F5 Ge1 K2 Na1 O1 in I4mm, No. 107
functional: DFT-PBEsol
atomic volume: 14.0 Å³ per atom

S3 Se2 Zn5 in Cm, No. 8
functional: DFT-r2SCAN
theoretical density: 4.646 g/cm³
mean distance to the closest neighbouring atom: 2.356 Å
cell parameter a: 12.89 Å
b: 3.889 Å
c: 9.524 Å
conventional unit cell angle β: 119.5 °

TiFe2Ga in Fm-3m, -0.75% biaxial strain in the (001) plane
functional: DFT-r2SCAN
remark: doubtful
theoretical density: 7.172 g/cm³
mean distance to the closest neighbouring atom: 2.591 Å
minimum first-shell distance around Ti: 2.591 Å
maximum first-shell Ti–neighbour separation r_max: 2.591 Å
εzz (z normal to the (001) plane): 8.102 %

Hf1 O6 Sr2 Ti1 in I4/m, No. 87, shear strain of +4.5% between the [001] and [110] directions
functional: SG4
CBM effective mass: 0.72 m_e